Simulation summary

cubic Y2O3 (Ia-3), interstitial O next to interstitial O, charge 0, atom: Y with 7 O at 2.22 to 2.36 Å, 2.2 Å from the defect by HSE06 ΔSCF on r2SCAN geometries (remark: such values missed their lab check, which had only other elements) → Y 3d BE shift referenced to the same crystallographic site in the pristine host -0.25 eV, Y 3d core-level binding energy shift relative to the average over Y sites in the perfect crystal -0.28 eV
gas-phase dissociative ionization e⁻ + HfCl3(dmp) → HfCl3 + dmp⁺ (rearranged) + 2 e⁻, dmp: 3-dimethylaminopropyl by B2GP-PLYP-D3(BJ)//ωB97X-D3(BJ) (remark: not checked against measurements) → 0 K thermochemical threshold energy 9.19 eV